Calculations on a (100) film of BaPdSn3 (about 10 Å thick, with Pt for the outermost Pd) with LDA yield a work function Φ of 4.02 eV.